DFT results

The reaction [C6H6N]* + Hf(NMe2)4 → NMe2* + [C6H6N]Hf(NMe2)3 (Hf(NMe2)4 = tetrakis(dimethylamido)hafnium) at a full inhibitor layer of aniline (bound by aniline → C6H6N* + ½ H2; 3.9 per nm²) on clean Cu(100) (1.01 nm² surface unit cell) was studied in r2SCAN+rVV10 (remark: a surface atom is drawn up, over an unknown barrier; an inhibitor lifts off the surface, over an unknown barrier; an unconfirmed saddle), where its q_B(reacting Cu, TS) from Bader charge analysis equals 0.57 e and its q_B(reacting Hf, TS) from Bader charge analysis equals 2.37 e.